Calculated properties

With PBEsol ΔSCF on r2SCAN+rVV10 geometries, we obtain for a C atom (bonded to 3 H and Si; one of 3 alike) of intact adsorbed SiMe3(OMe) on adsorbate-free Ge(100) with buckled Ge-Ge dimers in a p(2×2) arrangement (coverage 0.78 × 10¹⁴ cm⁻²) (remark: its lab check passed, but had no case like this) a C 1s BE (vs. E$_{vac}$ of the adsorbate-free surface, one-point calibration to experiment) of 289.30 eV.
Calculations on a substitutional vanadium impurity at the Si site adjacent to a Si-site vacancy in 4H-SiC (4H polytype, charge -2, spin 1/2, on the hexagonal site of Si and the quasi-cubic site of Si, about C1 symmetry, nucleus: C with 3 Si at 1.79 to 1.81 Å, 3.31 Å from the atom with the most spin) with HSE06 (remark: the ground state is unsure) yield an isotropic ¹³C hyperfine coupling constant of 56.9 MHz, a b(¹³C) (where A∥ = a + 2b) of 16.8 MHz, a N↑ − N↓ in the atom's Voronoi cell of 0.182 electrons, a s-orbital spin population in the atom's PAW sphere of 0.011 electrons and a site-projected net spin of p character (PAW sphere) of 0.096 electrons.
Calculations on a substitutional Al impurity at the Hf site adjacent to a substitutional Ti impurity at the Hf site in ferroelectric orthorhombic HfO$_2$ (most stable configuration of each charge state) with HSE06 (remark: the pair may not be bound; the supercell may bias an open shell's anisotropy; not checked against measurements) yield a (-2/-3) charge transition level above the VBM at -1.5% hydrostatic volume change of 5.395 eV, a (-2/-3) charge transition level above the VBM at +1.5% hydrostatic volume change of 5.243 eV, a CTL (-2/-3) referenced to the valence band edge, +2% in-plane biaxial strain on (001) of 5.266 eV, a thermodynamic transition level ε(-2/-3) relative to the valence band maximum, uniaxial stress along [100] giving -1% strain of 5.296 eV and a thermodynamic transition level ε(-2/-3) relative to the valence band maximum, uniaxial stress along [100] giving +1% strain of 5.335 eV.
Calculations on ZnO in the NaCl (B1) structure containing 16.7% cobalt on the metal sites (stress-free, Zn$_{40}$Co$_8$O$_{48}$ SQS supercell, one configuration) with PBEsol (remark: the same calculation in r2SCAN+rVV10 missed its lab check; a structure has almost no gap, so the k-mesh may be too coarse) yield an energy referenced to the wurtzite polymorph of 191.7 meV per formula unit.